Calculated properties

[hybrid DFT (HSE06)] Fr2CsAgF6 in Fm-3m: volume = 23.1 Å³ per atom
[BEEF-vdW] PbAtI in Cm, No. 8: volume = 49.7 Å³ per atom